HISS predicts that Zr<sub>2</sub>TiNbGe<sub>2</sub> in P-4m2 has a calculated E<sub>gap</sub> of 0.00 eV.
DFT (PBEsol) gives IrInO4 in I41md a calculated E<sub>gap</sub> of 0.00 eV.